{"compound": "(011) Mn3Se4 surface", "space_group": "P-1", "system": "terminated by Se over Mn", "method": "r2SCAN", "workfunction [eV]": 5.43}
{"compound": "(10-11) Be5Zr surface", "space_group": "P6/mmm", "system": "terminated by ZrBe2 over Be", "method": "r2SCAN", "workfunction [eV]": 3.90}
{"compound": "(10-11) Ga3Nb2Pt surface", "space_group": "P6_3/mmc", "system": "terminated by Nb over NbGa", "method": "r2SCAN", "workfunction [eV]": 3.90}
{"compound": "Y5ScIn6", "space_group": "Immm", "system": "(011) surface, ending in In over Y", "method": "r2SCAN", "workfunction [eV]": 3.49}
{"compound": "ZrTi2N", "space_group": "Cmmm", "system": "(110) surface, ending in Ti over N", "method": "r2SCAN", "workfunction [eV]": 3.17}
{"compound": "(110) L21 AlCu2Hf surface", "system": "terminated by AlCu2Hf over AlCu2Hf", "method": "r2SCAN", "workfunction [eV]": 4.51}
{"compound": "(001) BaCu9Ge4 surface", "space_group": "I4/mcm", "system": "terminated by 2 Cu over 2 Ge", "method": "r2SCAN", "workfunction [eV]": 4.55}
{"compound": "Sr2Zn4InGe3", "space_group": "P-4m2", "system": "(112) surface, ending in Ge over Zn", "method": "r2SCAN", "workfunction [eV]": 3.81}
{"compound": "V2Ru3Zn", "space_group": "P4/mmm", "system": "(001) surface, ending in Ru over V", "method": "r2SCAN", "workfunction [eV]": 4.10}
{"compound": "(40-3) Cr2IrV8 surface", "space_group": "C2/m", "system": "terminated by Cr2IrV8 over Cr2IrV8", "method": "r2SCAN", "workfunction [eV]": 4.85}
{"compound": "(001) Ir2Ni surface", "space_group": "Immm", "system": "terminated by half a layer of Ni over Ir", "method": "r2SCAN", "workfunction [eV]": 4.90}
{"compound": "(10-11) Ca2CuNi3Si2 surface", "space_group": "P3m1", "system": "terminated by half a layer of Ni over Cu", "method": "r2SCAN", "workfunction [eV]": 3.56}